Simulation summary

HSE06 gives a Pb_Sb center in RbLi₂SbBr₆ in R-3 (site fraction 1/4) a computed widest gap near the Fermi level of 3.067 eV, a net spin moment of the cell of 1 μB and a largest spin moment on one atom of 0.187 μB.